Computed values

r²SCAN+rVV10 predicts that AgAlTeS (space group Cc) has a band centre from the valence band top (filled shells, Te 5p) of -2.33 eV, an electrons per atom (filled shells, S 3p) of 4.8 and a band centre from the valence band top (filled shells, S 3p) of -3.66 eV.